At the HSE06 level, a (010) slab of V2Ti2O7 (vanadium titanium oxide) (space group C2/m) (8.6 Å film) shows a magnetic moment of 0.36 Bohr magnetons per atom. At the LDA level, a neutral Si vacancy (site 2 of 12) in GeSi3 (space group Pm) (32-atom cell, Ge-rich) (remark: doubtful: it includes the strain energy of another functional's geometry) shows a formation energy E_f of 2.84 eV. At the PBEsol level, a neutral missing oxygen atom (v_O) in ZnO (zinc oxide) (space group Pm-3n) (24-atom cell) shows a median energy of optical excitations of 5.003 eV. According to r2SCAN+rVV10, a neutral missing ruthenium atom (v_Ru) in intermetallic TiRu2Al (space group P4/mmm) (32-atom cell) has an electronic DOS in a window of about ±0.4 eV centered on the Fermi energy of 0.578 states/eV per atom. At the N12-SX level, a thin film exposing the (11-20) face of intermetallic Ba2AuCu (about 9 Å thick, with Hg for the outermost Au) shows a vacuum work function of 2.43 eV. At the PBEsol level, intermetallic AgCu2Al (space group P4mm) shows an electronic DOS in a window of about ±0.2 eV centered on the Fermi energy of 0.276 states/eV per atom, an average v_F of 10.42 10⁵ m/s, a G_VRH of 34.29 GPa, a Young's modulus (Voigt–Reuss–Hill average) of 94.84 GPa, an elastic stiffness c11 of 144.9 GPa and an elastic stiffness c12 of 136.2 GPa. At the PBEsol level, a neutral missing arsenic atom (v_As) in La2AsSe (space group Pmmn) (32-atom cell) shows an electronic DOS in a window of about ±0.4 eV centered on the Fermi energy of 0.512 states/eV per atom. At the BLYP level, Y4Zr3O12 (yttrium zirconium oxide) (space group P-1) shows a calculated widest gap in the density of states around E_F of 4.229 eV and a calculated E_LUMO − E_HOMO of 4.229 eV. According to PBEsol, platinum-site palladium (Pd_Pt) (4-fold site) in intermetallic YPt4Ga2Al (space group R-3m) (1 in 16) has an electronic DOS in a window of about ±0.4 eV centered on the Fermi energy of 0.308 states/eV per atom. According to vdW-DF-cx, orthorhombic LaYO3(100) (space group Pnma) (6.0 Å film) (remark: doubtful: it includes the strain energy of another functional's geometry) has a surface energy σ of 1.31 J m-2. At the r2SCAN level, copper-site manganese (Mn_Cu) (site 3 of 6) in intermetallic Pt2NiCu5 (space group P-4m2) (5% Mn) shows a lattice parameter along the a axis of 3.687 Å, a c lattice constant of 14.71 Å, an average distance from the impurity site to the 12 nearest atoms of 2.628 Å and a lattice volume change on a per-atom basis of 1.060 %. According to r2SCAN+SOC, a neutral missing carbon atom (v_C) (site 4 of 4) in ordered W0.5Mo1.5C (space group P2) (24-atom cell, from the pure elements) (remark: doubtful: it includes the strain energy of another functional's geometry) has a formation energy E_f of 1.04 eV. At the PBEsol level, a neutral O vacancy (next to 1 Ti and 2 V) in TiVO4 (space group Pnc2) (24-atom cell, from the pure elements) shows a formation energy E_f of 4.26 eV. At the vdW-DF3-opt1 level, Ga substituting for Al (site 1 of 2) in In5Al2Sb7 (space group Cm) (1 in 6) (remark: doubtful: it includes the strain energy of another functional's geometry) shows a substitution energy of 0.16 eV. At the r2SCAN+rVV10 level, MnCo2Si (space group P4/mmm) (remark: doubtful: the average over energy may be far from the value at the Fermi level itself, and can even change the other way) shows a spin polarization near E_F of 90.26 %. At the HSE06 level, AgZnGaS3 (space group Cm) shows a calculated widest gap in the density of states around E_F of 1.884 eV and a calculated E_LUMO − E_HOMO of 1.884 eV. At the PBEsol level, a neutral missing vanadium atom (Va_V) (next to 1 Cr, 4 Mn and 9 V) in intermetallic V4CrMn (space group P4/mmm) (24-atom cell) shows an electronic DOS in a window of about ±0.4 eV centered on the Fermi energy of 1.095 states/eV per atom. According to r2SCAN+D3(BJ)+SOC, a neutral missing platinum atom (v_Pt) in intermetallic Zr2PtGa2 (space group P4/mbm) (30-atom cell, from the pure elements) has a formation energy E_f of 4.21 eV. As measured, undoped MgTiO3 (R-3) has a band gap of 3.7 eV (298 K). At the rev-vdW-DF2 level, oxygen-site germanium (Ge_O) in ilmenite-type MgTiO3 (1 in 24) shows a calculated widest gap in the density of states around E_F of 2.242 eV and a calculated E_LUMO − E_HOMO of 0.712 eV. According to r2SCAN, a neutral missing silver atom (v_Ag) in intermetallic AgIn4 (space group I4/mmm) (25-atom cell) (remark: doubtful) has an electronic DOS in a window of about ±0.4 eV centered on the Fermi energy of 0.386 states/eV per atom. At the PBEsol+D3 level, ordered In0.5Al0.5Sb(11-20) (space group R3m) (11.2 Å film) shows an ionization potential (IP) of 4.63 eV. According to PBEsol, NpOS (space group P4/nmm) has a magnetic moment of 1.00 Bohr magnetons per atom. According to r2SCAN, a (10-10) film of KCoCl3 (about 12 Å thick (on the ordered crystal's own axes), with Rb for the outermost K) has an electron affinity (EA) of 3.76 eV. At the PET-OMAD-S (machine-learned potential) level, CdHg2Zn2Se5 (cadmium mercury zinc selenide) (space group Imm2) shows an incompressibility of 55 GPa.